Sr2Ti3O8 in C2/m, #12, In atom occupying a Ti lattice site (In(Ti)) (site 2 of 2), 1 of 6 replaced by r²SCAN => net spin moment of the cell 1 μB, largest spin moment on one atom 0.472 μB
AuInTe2 in Pbcn, neutral Te-on-In antisite, 32-atom cell, from the pure elements by rVV10 (remark: doubtful) => defect formation energy 1.63 eV
ZrP2O7 in Pnnm, #58, (0 0 1) surface plane, 8.2-Å-thick slab by HSE06 => calculated band gap 3.43 eV
NiAl3 in Pnma by BEEF-vdW => density of states within about 0.4 eV of the Fermi level 0.286 states/eV per atom
Tl2S2Te in Cmc21, (110) surface, 17.8 Å film by r²SCAN => surface energy 0.20 J/m2
Ti3Se4 in P6_3/m, #176, Re atom occupying a Ti lattice site (Re(Ti)), 1 of 12 replaced by r2SCAN+rVV10 => density of states within about 0.4 eV of the Fermi level 0.590 states/eV per atom
LaPd6Cu6 in C2/m, #12, neutral Pd vacancy (V(Pd)) (site 2 of 3), pure-element reservoirs, 26-atom supercell by PET-OMAD-S (machine-learned potential) => defect formation energy 1.32 eV
Sc4AgZn in P4/mmm, #123, (1 0 1) surface plane, 9.4-Å-thick slab by HSE06 => calculated band gap 0.00 eV
Hf2MoFe3 in R-3m, #166, neutral Fe-on-Hf antisite defect (Fe(Hf)), 24-site supercell by r²SCAN (remark: not the ground state) => density of states within about 0.4 eV of the Fermi level 0.701 states/eV per atom, spin polarisation near the Fermi level 17.74 %, net spin moment of the cell 25.99 μB, largest spin moment on one atom 3.172 μB
Ta3Nb2Mo in Cmmm by PBEsol => energy of formation -0.07 eV/atom
In2Ga2SSe3 in P1, neutral Se vacancy (site 4 of 6), 32-atom cell, from the pure elements by LDA (remark: doubtful: it includes the strain energy of another functional's geometry) => defect formation energy 2.43 eV
CsVS3, thin film exposing the (100) face, ≈10-Å-thick layer with the outermost S substituted by Se, indices in the ordered crystal's lattice basis by PBEsol => mean distance to the nearest neighbour 2.417 Å, height between the outermost atoms 9.134 Å, distance from a replaced site to the nearest atom of the rest of the film 2.237 Å
Hf2WAl3 in R-3m, #166, Si atom occupying an Al lattice site (Si(Al)), 1 of 12 replaced by PBEsol => density of states within about 0.4 eV of the Fermi level 0.625 states/eV per atom
Y2RuIr3Si4 in P-4m2, #115, Sn atom occupying a Si lattice site (Sn(Si)) (site 2 of 3), 1 of 16 replaced by HSE06 => density of states within about 0.4 eV of the Fermi level 0.381 states/eV per atom
damiaoite (PtIn2) by N12 (remark: doubtful: it includes the strain energy of another functional's geometry) => energy of formation -0.40 eV/atom
Co4Ni3Ag in P2/m, #10, neutral Ni vacancy (V(Ni)) (next to 8 Co and 4 Ni), pure-element reservoirs, 32-atom supercell by MACE-MPA-0 (machine-learned potential) => defect formation energy 1.79 eV
RhPt2Zn in Cmmm, #65, neutral Pt vacancy (V(Pt)), pure-element reservoirs, 32-atom supercell by MACE-MPA-0 (machine-learned potential) => defect formation energy 1.69 eV
Ca3Ag2Ga in P4/mmm, #123, La atom occupying a Ca lattice site (La(Ca)) (next to 8 Ag), 3.7% La doping by r²SCAN => lattice constant a 3.632 Å, lattice constant c 11.33 Å, mean distance from the doped site to its 8 nearest neighbours 3.212 Å, change in volume per atom 0.543 %
Fr4IrO4 in C2/m, #12, neutral Fr vacancy (V(Fr)) (4-fold site), pure-element reservoirs, 36-atom supercell by r²SCAN (remark: not the ground state) => defect formation energy 1.33 eV
La3Cu in Pnma, #62, Co atom occupying a Cu lattice site (Co(Cu)), 25% Co doping by HISS => density of states within about 0.4 eV of the Fermi level 0.936 states/eV per atom
Na4AuCoO5 in Cmcm, neutral Au vacancy, 44-atom cell by r²SCAN => mean outward shift of the defect site's first shell of neighbours 0.201 Å, largest shift of a host atom 0.296 Å
Mo5Si3 in C2/c, #15 by PBEsol => density of states within about 0.4 eV of the Fermi level 0.670 states/eV per atom
CoTeBr in C2/m, #12 by HSE06 => calculated smallest direct gap 1.754 eV
UIrAl in P-62m, (10-10) surface, 11.8 Å film by PBEsol => surface energy 2.00 J/m2